Computed values

Formula  System  Functional  Remark  Result
aqueous-phase reaction of OH⁻ with SiH(SiH3)F-SiH3 (Si cluster model) that breaks the Si-Si bond  3 additional explicit water molecules, 1 M etchant, associative pathway, not the lowest path found  r2SCAN-D4/SMD//B3LYP-D4  this method missed its lab check  maximum Gibbs energy rise from the reactants or any minimum to a later transition state at 25 °C 29.9 kJ mol⁻¹
the aqueous cleavage of the Si-Si bond of Si(NH2)3-SiH3 (a cluster model of silicon-rich nitride) by OH⁻  3 further explicit waters, etchant at 1 mol/L, associative path  r2SCAN-D4/SMD//B3LYP-D4  this method missed its lab check  maximum Gibbs energy rise from the reactants or any minimum to a later transition state at 25 °C 55.0 kJ mol⁻¹; log10(k_Eyring/s⁻¹) per bond at 25 °C with 1 mol/L etchant 3.2
oxidative attack of the ClO⁻ ion in water on the Si–Si bond of SiF2-Si at a (100)-type edge of the hydrogen-terminated Si10 cage model of silicon  single-step oxidation in 1 M etchant, 3 extra water molecules treated explicitly  LC-ωPBE-D3(BJ)/SMD//B3LYP-D4  this method missed its lab check; rough, as its top isn't a saddle; only the oxidant's O transfer was searched, and its Cl transfer may be much faster  maximum Gibbs energy rise from the reactants or any minimum to a later transition state at 25 °C 42.8 kJ mol⁻¹; log10(k_Eyring/s⁻¹) per bond at 25 °C with 1 mol/L etchant 5.3
H3O⁺-promoted acid hydrolysis of the Si-Cl bond of the halogen-etched Si model cluster Si(SiH3)3-Cl in water  2 added explicit waters, c(etchant) = 1 mol/L, along the associative path  PBE0-D3(BJ)/SMD//B3LYP-D4  this method missed its lab check; rough, as its top isn't a saddle; probably too high, as the hydronium must stay beside the bond  maximum Gibbs energy rise from the reactants or any minimum to a later transition state at 25 °C 84.2 kJ mol⁻¹; log10(k_Eyring/s⁻¹) per bond at 25 °C with 1 mol/L etchant -2.0
In-N bond breaking by HF(aq) plus H3O⁺(aq) in InN modeled as an InCl2(H2O)-NHIn(OH)2(H2O) cluster  3 extra explicit H2O, [preassociated etchant] = 1 M, via initial coordination of the entering group to the metal  ωB97M-V/C-PCM//B3LYP-D4  this method missed its lab check; the metal has fewer neighbors than in many solids, so may react far more easily than its film; the metal may hold too few waters; ωB97M-V's barriers on metals are below measured ones; forms with a further bridge, which can be much lower, were left out  maximum Gibbs energy rise from the reactants or any minimum to a later transition state at 25 °C 64.7 kJ mol⁻¹; log10(k_Eyring/s⁻¹) per bond at 25 °C with 1 mol/L pre-associated etchant 1.5
Sc-N bond breaking by HF(aq) plus H3O⁺(aq) in ScN modeled as a ScCl2(H2O)-NHSc(OH)2(H2O) cluster  3 extra explicit H2O, [preassociated etchant] = 1 M, via initial coordination of the entering group to the metal  LC-ωPBE-D3(BJ)/SMD//B3LYP-D4  this method missed its lab check; a structure keeps a stray imaginary mode; rough, as its top isn't a saddle; the metal has fewer neighbors than in many solids, so may react far more easily than its film; the metal may hold too few waters; ωB97M-V's barriers on metals are below measured ones; forms with a further bridge, which can be much lower, were left out  maximum Gibbs energy rise from the reactants or any minimum to a later transition state at 25 °C 72.1 kJ mol⁻¹; log10(k_Eyring/s⁻¹) per bond at 25 °C with 1 mol/L pre-associated etchant 0.2
SiH(SiH3)2-H + H2O2 reaction (aqueous Si-H oxidation, cluster model of Si)  1 M etchant, +2 explicit H2O, multi-step oxidation  LC-ωPBE-D3(BJ)/SMD//B3LYP-D4  this method missed its lab check  maximum Gibbs energy rise from the reactants or any minimum to a later transition state at 25 °C 160.9 kJ mol⁻¹; log10(k_Eyring/s⁻¹) per bond at 25 °C with 1 mol/L etchant -15.4
aqueous Si(GeH3)(OH)2-GeH3 + HF reaction (Si–Ge cleavage, SiGe cluster model)  2 added explicit waters, c(etchant) = 1 mol/L, along the associative path  PBE0-D3(BJ)/SMD//B3LYP-D4  this method missed its lab check; ωB97M-V's barriers for Ge and SiGe are far above those from measured etch rates  maximum Gibbs energy rise from the reactants or any minimum to a later transition state at 25 °C 68.0 kJ mol⁻¹; log10(k_Eyring/s⁻¹) per bond at 25 °C with 1 mol/L etchant 0.9
H3O⁺-driven hydrolytic Si–O bond breaking in aqueous solution for Si(CF3)(OH)2–OSiH3, a cluster model of a low-k film or silane monolayer  3 additional explicit water molecules, 1 M etchant, associative pathway, not the lowest path found  r2SCAN-D4/SMD//B3LYP-D4  this method missed its lab check; probably too high, as the hydronium must stay beside the bond  maximum Gibbs energy rise from the reactants or any minimum to a later transition state at 25 °C 80.9 kJ mol⁻¹
the aqueous cleavage of the Si-Ge bond of SiH-Ge at a corner of a ten-atom cage cut from silicon and capped with H, as on a (111) face, with Si elsewhere (a cluster model of SiGe) by HF2⁻  3 further explicit waters, etchant at 1 mol/L, associative path  ωB97M-V/C-PCM//B3LYP-D4  this method missed its lab check; rough, as its top isn't a saddle; ωB97M-V's barriers for Ge and SiGe are far above those from measured etch rates  maximum Gibbs energy rise from the reactants or any minimum to a later transition state at 25 °C 90.7 kJ mol⁻¹; log10(k_Eyring/s⁻¹) per bond at 25 °C with 1 mol/L etchant -3.1
Si-Si cleavage reaction between F⁻(aq) and the Si(SiH3)F2-SiH3 cluster model of silicon  1 further explicit water, etchant at 1 mol/L, associative path  LC-ωPBE-D3(BJ)/SMD//B3LYP-D4  this method missed its lab check; rough, as its top isn't a saddle; with so few waters the barrier may be far off  maximum Gibbs energy rise from the reactants or any minimum to a later transition state at 25 °C 82.9 kJ mol⁻¹; log10(k_Eyring/s⁻¹) per bond at 25 °C with 1 mol/L etchant -1.7
cleavage of the Si-N bond of SiF3-N(SiH3)2, a cluster model of Si3N4, by ethanoic acid in aqueous solution  3 added explicit waters, c(etchant) = 1 mol/L, along the associative path  PBE0-D3(BJ)/SMD//B3LYP-D4  this method missed its lab check; another of the molecules may react from a side branch more easily; ωB97M-V's Si-N barriers are far below those from measured etch rates  maximum Gibbs energy rise from the reactants or any minimum to a later transition state at 25 °C 44.0 kJ mol⁻¹; log10(k_Eyring/s⁻¹) per bond at 25 °C with 1 mol/L etchant 5.1